Computed values

r²SCAN run on niobium nitride (Nb4N5) (I4/m, no. 87), (130)-oriented surface finished: electron work function = 3.3 eV
r²SCAN run on strontium ruthenium silicide (SrRu2Si2) (I4/mmm, no. 139), (001)-oriented surface finished: electron work function = 1.7 eV
r²SCAN+rVV10 run on intermetallic La4In(121) (I4/m, no. 87) finished: electron work function = 3.3 eV
r²SCAN run on intermetallic ZrGa2(001) (I41/amd, no. 141) finished: electron work function = 3.9 eV
r²SCAN run on CrB (Cmcm), (010) surface finished: electron work function = 4.1 eV; vs experiment: CrB (Cmcm): work function = 3 eV (thermionic emission)
r²SCAN+rVV10 run on intermetallic La2Rh3Ga(10-11) (R-3m, no. 166) finished: electron work function = 2.9 eV
r²SCAN+rVV10 run on intermetallic ThPb4Bi(010) (Cmcm, no. 63) finished: electron work function = 3.7 eV
GGA-PBE run on intermetallic Pt2Be(111) (Fm-3m, no. 225) finished: electron work function = 5.3 eV
GGA-PBE run on intermetallic La2Ir3Al(10-11) (R-3m, no. 166) finished: electron work function = 3.0 eV
r²SCAN+rVV10 run on ThGe2 (thorium digermanide) (P6/mmm, no. 191), (10-11)-oriented surface finished: electron work function = 3.8 eV
GGA-PBE run on intermetallic LaAc3(110) (Pm-3m, no. 221) finished: electron work function = 2.9 eV
GGA-PBE run on barium iridium germanide (BaIr2Ge2) (I4/mmm, no. 139), (001)-oriented surface finished: electron work function = 1.5 eV
r²SCAN run on Ca4Cu2ZnSi3 (P21/m), (100) surface finished: electron work function = 2.4 eV
GGA-PBE run on Li4La3Ge4 (Immm), (110) surface finished: electron work function = 2.6 eV
r²SCAN+rVV10 run on TaAsS2(0001) (R-3m, no. 166) finished: electron work function = 6.0 eV
r²SCAN run on BaIr2B2 (I4/mmm), (001) surface finished: electron work function = 2.2 eV
GGA-PBE run on intermetallic CoBe3(111) (Pm-3m, no. 221), no spin finished: electron work function = 5.1 eV
r²SCAN+rVV10 run on intermetallic Hf2RePd(110) (Fm-3m, no. 225) finished: electron work function = 4.4 eV
r²SCAN run on intermetallic MoGa4(110) (Im-3m, no. 229) finished: electron work function = 4.5 eV
r²SCAN run on lanthanum cobalt silicide (LaCoSi2) (Cmcm, no. 63), (001)-oriented surface finished: electron work function = 3.7 eV
r²SCAN run on BaNi2B2 (I4/mmm), (001) surface, no spin finished: electron work function = 2.2 eV
r²SCAN run on intermetallic AgCd(210) (Pm-3m, no. 221) finished: electron work function = 4.1 eV
r²SCAN run on intermetallic SrIr2(111) (Fd-3m, no. 227) finished: electron work function = 2.4 eV
r²SCAN run on Zr2Ir9Pt4Al5 (P4/mmm), (115) surface finished: electron work function = 5.0 eV
r²SCAN run on tantalum aluminum boride (TaAlB4) (P6/mmm, no. 191), (0001)-oriented surface finished: electron work function = 4.9 eV
GGA-PBE run on lanthanum indium boride (La3InB) (Pm-3m, no. 221), (110)-oriented surface finished: electron work function = 2.3 eV
r²SCAN run on bct protactinium metal(321) finished: electron work function = 3.3 eV
GGA-PBE run on NaCl-type protactinium mononitride(100) finished: electron work function = 2.4 eV
GGA-PBE run on barium calcium antimonide (BaCa4Sb3) (P-31m, no. 162), (11-21)-oriented surface finished: electron work function = 2.5 eV
GGA-PBE run on cesium nickel sulfide (CsNi2S2) (I4/mmm, no. 139), (001)-oriented surface finished: electron work function = 1.2 eV
GGA-PBE run on BaPtCd2 (Cmcm), (010) surface finished: electron work function = 2.3 eV
r²SCAN+rVV10 run on lutetium hafnium hydride (LuHfH4) (P4/mmm, no. 123), (112)-oriented surface finished: electron work function = 2.7 eV